Simulation summary

Calculations on Al$_3$Ru$_4$Zr (P4/mmm) with DFT-r2SCAN yield a states at the Fermi level of 0.73 per eV per atom.